Calculated properties

HSE06 run on monoclinic AgCeO₁₂P₄ [No. 14] finished: magnitude of the largest Ce magnetic moment within atomic spheres = 0.95 μ_B